DFT results

When BiAsO4 [I41/a] is calculated with PET-OMAD-S (machine-learned potential), the K_0 is 132 GPa.